First-principles data

Formula & Case & Functional & Remark & Result \\
\hline
Ru/o-Hf$_{0.5}$Zr$_{0.5}$O$_{2}$/Ru stack in short circuit ((111)-oriented Pca2_1 film, (0001)-oriented metal) & 10 cation planes thick, ordered alloy, hcp Ru strained to fit the film, abrupt single-domain model, polarization counted from cubic fluorite, at the interface that the polarization points toward & r2SCAN+rVV10 & not checked against measurements & areal density of contacts from the film's O to the electrode's Ru 6.6 per nm²; shortest length of contacts from the film's O to the electrode's Ru 2.04 Å; mean length of contacts from the film's O to the electrode's Ru 2.08 Å; areal density of contacts from the film's Zr to the electrode's Ru 17.7 per nm²; shortest length of contacts from the film's Zr to the electrode's Ru 2.95 Å; mean length of contacts from the film's Zr to the electrode's Ru 3.40 Å \\
SrRuO$_{3}$/t-PbTiO$_{3}$ (P4mm)/SrRuO$_{3}$ (001) junction with RuO$_{2}$-terminated electrodes at zero bias (short circuit) & 25 cation planes thick, ending in PbO, cubic perovskite SrRuO3 strained to fit the film, abrupt single-domain model, at the interface that the polarization points away from & r2SCAN+rVV10 & not checked against measurements & areal density of contacts from the film's O to the electrode's Ru 6.6 per nm²; shortest length of contacts from the film's O to the electrode's Ru 1.92 Å; mean length of contacts from the film's O to the electrode's Ru 1.92 Å \\
short-circuited RuO$_{2}$(101)/wz-ZnO(0001)/RuO$_{2}$(101) heterostructure with each electrode terminated by its O plane & 8 cation planes thick, rutile RuO2 strained to fit the film, abrupt single-domain model, at the interface that the polarization points away from & r2SCAN+rVV10 & not checked against measurements & areal density of contacts from the film's O to the electrode's Ru 8.3 per nm²; shortest length of contacts from the film's O to the electrode's Ru 1.93 Å; mean length of contacts from the film's O to the electrode's Ru 2.06 Å; areal density of contacts from the film's Zn to the electrode's O 5.5 per nm²; shortest length of contacts from the film's Zn to the electrode's O 2.02 Å; mean length of contacts from the film's Zn to the electrode's O 2.06 Å \\
a shorted capacitor of tetragonal (P4mm) BaTiO3 (001) between Ru-ended RuAl(001) electrodes & 16 cation planes thick, ending in TiO2 below and BaO above, CsCl-type RuAl strained to fit the film, abrupt single-domain model, polarized away from the top interface, at the interface that the polarization points away from & r2SCAN+rVV10 & not checked against measurements; the electrode is strained by up to 5.9% & areal density of contacts from the film's O to the electrode's Ru 6.4 per nm²; shortest length of contacts from the film's O to the electrode's Ru 2.03 Å; mean length of contacts from the film's O to the electrode's Ru 2.03 Å; areal density of contacts from the film's Ba to the electrode's Ru 31.8 per nm²; shortest length of contacts from the film's Ba to the electrode's Ru 2.74 Å; mean length of contacts from the film's Ba to the electrode's Ru 3.49 Å \\
RuO$_{2}$(110)/BaTiO$_{3}$(001)/RuO$_{2}$(110) capacitor (P4mm film, O-terminated electrodes) under short-circuit conditions & 11 cation planes thick, ending in BaO, rutile RuO2 strained to fit the film, single domain, at the interface that the polarization points away from & r2SCAN+rVV10 & not checked against measurements; an interface reacted & areal density of contacts from the film's O to the electrode's Ru 3.8 per nm²; shortest length of contacts from the film's O to the electrode's Ru 1.88 Å; mean length of contacts from the film's O to the electrode's Ru 1.91 Å; areal density of contacts from the film's Ba to the electrode's O 12.7 per nm²; shortest length of contacts from the film's Ba to the electrode's O 2.53 Å; mean length of contacts from the film's Ba to the electrode's O 2.82 Å \\
a shorted capacitor of polar (Pca21) Hf0.5Zr0.5O2 (001) between O-ended RuO2(100) electrodes & 8 cation planes thick, ordered alloy, rutile RuO2 strained to fit the film, abrupt single-domain model, polarization counted from cubic fluorite, at the interface that the polarization points away from & r2SCAN+rVV10 & not checked against measurements; the film became distorted at an interface; the film reconstructed here & areal density of contacts from the film's O to the electrode's Ru 7.6 per nm²; shortest length of contacts from the film's O to the electrode's Ru 1.83 Å; mean length of contacts from the film's O to the electrode's Ru 1.93 Å; areal density of contacts from the film's Hf to the electrode's O 6.3 per nm²; shortest length of contacts from the film's Hf to the electrode's O 2.10 Å; mean length of contacts from the film's Hf to the electrode's O 2.35 Å \\
SrRuO$_{3}$/t-BaTiO$_{3}$ (P4mm)/SrRuO$_{3}$ (001) junction with RuO$_{2}$-terminated electrodes at zero bias (short circuit) & 17 cation planes thick, ending in BaO, cubic perovskite SrRuO3 strained to fit the film, abrupt single-domain model, with La in place of all the outermost cations at its top interface, polarized away from the top interface, reached by spontaneous reversal from the opposite polarity, at the interface that the polarization points away from & r2SCAN+rVV10 & not checked against measurements & areal density of contacts from the film's O to the electrode's Ru 6.4 per nm²; shortest length of contacts from the film's O to the electrode's Ru 2.00 Å; mean length of contacts from the film's O to the electrode's Ru 2.00 Å; areal density of contacts from the film's La to the electrode's O 25.4 per nm²; shortest length of contacts from the film's La to the electrode's O 2.61 Å; mean length of contacts from the film's La to the electrode's O 2.61 Å \\
FE KNbO$_{3}$ (tetragonal, P4mm, (001) orientation) between the Ru-terminated faces of two RuAl(001) electrodes shorted together & 17 cation planes thick, ending in NbO2, CsCl-type RuAl strained to fit the film, abrupt single-domain model, at the interface that the polarization points toward & r2SCAN+rVV10 & not checked against measurements; the electrode is strained by up to 5.8% & areal density of contacts from the film's O to the electrode's Ru 12.7 per nm²; shortest length of contacts from the film's O to the electrode's Ru 2.08 Å; mean length of contacts from the film's O to the electrode's Ru 2.08 Å; areal density of contacts from the film's Nb to the electrode's Ru 25.4 per nm²; shortest length of contacts from the film's Nb to the electrode's Ru 2.78 Å; mean length of contacts from the film's Nb to the electrode's Ru 2.78 Å \\